Computed values

Formula  System  Method  Remark  Result
NH3 on unpassivated, bare Ag(111)  coverage 0.87 per nm², intact  vdW-DF2  the same calculation in r2SCAN+rVV10 missed its lab check  ΔE_ads (negative means binding) -0.39 eV
Ru(C6H6)(chd) adsorbed on Ru(0001) precovered with 7.5 O per nm²  1.59 nm² cell, chd: 1,3-cyclohexadiene  RPBE//rev-vdW-DF2  the same calculation in rev-vdW-DF2 missed its lab check on clean surfaces  binding energy to the surface (negative if bound) 0.63 eV; shift in adsorption energy vs. the clean surface (positive if weaker) 0.43 eV
HfCp(NMe2)3 adsorbed on hydroxylated monoclinic ZrO2(-111), with 4.5 bridging OH per nm²  coverage 0.75 per nm², intact  rev-vdW-DF2//r²SCAN+rVV10  not checked against measurements; at best metastable, as a reacted form is lower in r2SCAN+rVV10  ΔE_ads (negative means binding) -0.92 eV
SiF2 adsorbed on silicon (100)-(2×1) terminated with one Cl per dimer atom  coverage 0.85 per nm², intact  RPBE-D3//r²SCAN+rVV10  not checked against measurements; at best metastable, as a reacted form is lower in r2SCAN+rVV10  ΔE_ads (negative means binding) -0.17 eV
atomic S adsorbed on Si0.5Ge0.5(100)-(2×1), with one H on each dimer atom  coverage 0.82 per nm²  rev-vdW-DF2//r²SCAN+rVV10  not checked against measurements; one random arrangement of the alloy; a bond of the surface opens  ΔE_ads (negative means binding) -4.26 eV
N,N'-diisopropylformamidine adsorbed on α-cristobalite SiO2(101) with 4.9 single silanols per nm²  coverage 0.61 per nm², intact  r²SCAN+rVV10  this method missed its lab check  ΔE_ads (negative means binding) -1.22 eV
AlCl3 on F- and NH-terminated β-Si3N4(0001) (6.0 and 6.0 per nm², respectively)  coverage 0.67 per nm², intact  ωB97M-V//r²SCAN+rVV10  not checked against measurements; counts from the monomer, though the vapour can be largely dimers  ΔE_ads (negative means binding) -1.09 eV
MnCp2 adsorbed on bare Cu(111)  coverage 1.14 per nm², intact  rev-vdW-DF2  the same calculation in r2SCAN+rVV10 missed its lab check  ΔE_ads (negative means binding) -0.62 eV
atomic Cl on Si-precovered Mo(110) (14.3 Si/nm²)  1.12 nm² cell  rev-vdW-DF2  this method missed its lab check on clean surfaces  binding energy to the surface (negative if bound) -3.33 eV; shift in adsorption energy vs. the clean surface (positive if weaker) 1.09 eV
TaCl5 adsorbed on the hydroxylated anatase TiO2 (001) surface (4.7 terminal OH nm⁻²)  coverage 0.78 per nm², intact  ωB97M-V//r²SCAN+rVV10  not checked against measurements; the real surface's reconstruction is left out  ΔE_ads (negative means binding) -1.65 eV
W(CO)6 adsorbed on bare monoclinic HfO2(-111)  coverage 0.76 per nm², intact  ωB97M-V//r²SCAN+rVV10  not checked against measurements  ΔE_ads (negative means binding) -1.40 eV
AlMe2Cl adsorbed on a free monolayer of MoSe2  coverage 0.66 per nm², intact  r²SCAN+rVV10  not checked against measurements; counts from the monomer, though the vapour can be largely dimers  ΔE_ads (negative means binding) -0.58 eV
NH2 on a free-standing MoS2 monolayer  coverage 0.72 per nm², intact  ωB97M-V//r²SCAN+rVV10  not checked against measurements  ΔE_ads (negative means binding) -0.17 eV
atomic N adsorbed on hydroxylated α-Al2O3(0001), with 15.3 bridging OH per nm²  coverage 0.73 per nm²  r²SCAN+rVV10  not checked against measurements; at best metastable, as a reacted form is lower in r2SCAN+rVV10  ΔE_ads (negative means binding) -0.11 eV; ΔE_ads relative to ½ N2(g) 4.68 eV
HfCl4 adsorbed on germanium (100)-(2×1) terminated with one H per dimer atom  coverage 0.78 per nm², intact  RPBE-D3//r²SCAN+rVV10  not checked against measurements  ΔE_ads (negative means binding) -0.53 eV
Al(CH3)3 adsorbed on the Al/Ni-terminated (110) surface of NiAl at an acetylacetonate precoverage of 2.4 nm⁻²  1.64 nm² cell, acac: acetylacetonate  r²SCAN+rVV10//rev-vdW-DF2  the same calculation in rev-vdW-DF2 missed its lab check on clean surfaces  binding energy to the surface (negative if bound) -0.77 eV